DFT results

According to r²SCAN, cadmium(II) telluride (CdTe) [Pmmn, orthorhombic] has a lattice constant a of 4.630 Å, a lattice constant b of 14.33 Å, a lattice constant c of 6.908 Å, a density of 5.216 g/cm³, a mean distance to the nearest neighbour of 2.822 Å and a shortest distance between two atoms of 2.809 Å. When CdTe (cubic, F-43m) is measured, the density is 5.86 g/cm³.
According to GGA-PBEsol, PtCo2Ni2Al5 [Cm, monoclinic] has a lattice constant a of 7.089 Å, a lattice constant b of 4.082 Å, a lattice constant c of 8.702 Å, a density of 7.741 g/cm³, a mean distance to the nearest neighbour of 2.448 Å and a mean distance from Ni to its 8 nearest neighbours of 2.496 Å.
At the r²SCAN level, Ru substituting for Fe (next to 4 Fe and 8 Pd) in Fe3Pd4Ni [C2/m, monoclinic] (1 in every 12 substituted) shows a lattice constant a of 5.404 Å, a lattice constant b of 5.404 Å, a lattice constant c of 7.907 Å, a mean distance from the doped site to its 12 nearest neighbours of 2.698 Å and a change in volume per atom of 0.451 %.
According to r²SCAN, Zn substituting for Cu in PtAgCuAl3 [Pmm2, orthorhombic] (1 in every 4 substituted) has a lattice constant a of 4.161 Å, a lattice constant b of 4.167 Å, a lattice constant c of 5.978 Å, a mean distance from the doped site to its 8 nearest neighbours of 2.597 Å and a change in volume per atom of 1.028 %.